Calculated properties

1. wolframite-type ScNbO4 (P2/c), +2% biaxial strain in the (001) plane: DFT (r2SCAN) static dielectric constant ε0 25.5
2. YGa4ScN6 (P3m1): DFT (PBEsol) static dielectric constant ε0 12.6
3. YTl2BiSeS3 (Pm): DFT (r2SCAN) static dielectric constant ε0 53.2
4. BaTa2O6 (P-31m), +3% (11-20) biaxial strain, out-of-plane dimension fixed: DFT (PBEsol) static dielectric constant ε0 20.7 [experiment: BaTa2O6 (phase not stated): static permittivity = 22 (film, sputtered)]